DFT results

Q: What does PBEsol give for Cd4O2SeS in I-4?
A: The calculated band gap is 0.00 eV.

Q: What does PBEsol give for a film, in (001) orientation, of LaPd4Sn6 (film thickness ~10 Å, plane indexed on the ordered lattice, In replacing the outermost Sn atoms)?
A: The calculated band gap is 0.00 eV.

Q: What does LDA give for Cs2PbF2Cl2(100) in I4/mmm (12.2 Å thick layer)?
A: The calculated band gap is 3.30 eV.

Q: What does PBEsol give for ZnMoN2 in P6_3/mmc?
A: The calculated band gap is 0.25 eV.